Calculated properties

r2SCAN predicts that a neutral V vacancy in MgIn2VO6 [R3] (40-atom cell) has a density of states within about 0.4 eV of the Fermi level of 0.257 states/eV per atom, a spin polarisation near the Fermi level of -43.46 %, a net spin moment of the cell of 1 μB and a largest spin moment on one atom of 0.221 μB.
r2SCAN+SOC predicts that In substituting for Sn (InSn) in Ba2ScSnO6 [Fm-3m] (substituted fraction x = 1/4) has a density of states within about 0.4 eV of the Fermi level of 0.747 states/eV per atom.
optPBE-vdW predicts that the neutral N vacancy (VN) (next to 1 Hf and 5 Ti) in HfTi4C2N3 [C2/m] (supercell of 30 atoms) has a density of states within about 0.4 eV of the Fermi level of 0.345 states/eV per atom.
r2SCAN predicts that neutral Sc on the Hf site (ScHf) in ScHfN2 [P63/mmc] (supercell of 32 atoms) has a density of states within about 0.4 eV of the Fermi level of 0.255 states/eV per atom.
r2SCAN+rVV10 gives SrCaIr2Si2 [P4mm] a density of states within about 0.4 eV of the Fermi level of 0.442 states/eV per atom.
PBEsol gives ZrNiCuSi2 [I-4m2] a density of states within about 0.4 eV of the Fermi level of 0.302 states/eV per atom.
HSE06 predicts that RuPt2Ni2Al5 [P4mm] has a density of states within about 0.4 eV of the Fermi level of 0.273 states/eV per atom.
HSE06+D3(BJ) gives Ta3W3S6SbTe5 [P31m] (close pair) a density of states within about 0.4 eV of the Fermi level of 0.378 states/eV per atom.
r2SCAN gives SrCu12 [C2/m] a density of states within about 0.4 eV of the Fermi level of 0.311 states/eV per atom.
HSE06 gives the neutral F vacancy (VF) (next to 1 Cu and 1 Ni) in Tl2CuNiF6 [P4/mmm] (supercell of 30 atoms) (remark: not the ground state; doubtful: the run may have ended in a false, metastable or unconverged electronic or spin state) a density of states within about 0.4 eV of the Fermi level of 0.068 states/eV per atom and a spin polarisation near the Fermi level of -100 %.
r2SCAN-L gives neutral interstitial P (P_i) in GaAl2N2P [P3m1] (supercell of 24 atoms) a density of states within about 0.4 eV of the Fermi level of 0.075 states/eV per atom.
HSE06 gives Au4GeBi2 [P21/m] a density of states within about 0.4 eV of the Fermi level of 0.339 states/eV per atom.